Computed values

crystal & symmetry & method & result \\
\hline
AgBa$_{2}$Ge$_{3}$ & Fmmm, no. 69 & DFT (r2SCAN) & mean Bader charge on barium atoms 1.27 e; mean Bader charge on silver atoms -0.44 e; mean Bader charge on germanium atoms -0.70 e \\
Sb$_{2}$O$_{2}$S & P2$_{1}$/m, no. 11 & r2SCAN+rVV10 & mean Bader charge on antimony atoms 1.68 e; mean Bader charge on oxygen atoms -1.28 e; mean Bader charge on sulfur atoms -0.80 e \\
K$_{2}$SnN$_{6}$H$_{12}$ & R-3, no. 148 & DFT (r2SCAN) & mean Bader charge on potassium atoms 0.84 e; mean Bader charge on tin atoms 2.27 e; mean Bader charge on nitrogen atoms -1.30 e; mean Bader charge on hydrogen atoms 0.32 e \\
TaInMg$_{2}$N$_{4}$ & I-42m, no. 121 & DFT (r2SCAN) & mean Bader charge on magnesium atoms 1.70 e; mean Bader charge on indium atoms 1.52 e; mean Bader charge on tantalum atoms 2.46 e; mean Bader charge on nitrogen atoms -1.85 e \\
C$_{22}$H$_{24}$Cl$_{2}$Cu$_{2}$F$_{2}$N$_{4}$O$_{12}$ & P-1, no. 2 & r2SCAN+rVV10 & mean Bader charge on fluorine atoms -0.70 e \\
InHf$_{2}$ & I4/mmm, no. 139 & DFT (r2SCAN) & mean Bader charge on hafnium atoms 0.48 e; mean Bader charge on indium atoms -0.83 e \\
Ca2ZnRhO5 & Cmc21 & DFT (r2SCAN) & mean Bader charge on calcium atoms 1.58 e; mean Bader charge on zinc atoms 1.28 e; mean Bader charge on rhodium atoms 1.51 e; mean Bader charge on oxygen atoms -1.19 e \\
In$_{5}$Ru$_{2}$Hf$_{4}$ & P2/m, no. 10 & DFT (r2SCAN) & mean Bader charge on hafnium atoms 1.39 e; mean Bader charge on ruthenium atoms -1.66 e; mean Bader charge on indium atoms -0.45 e \\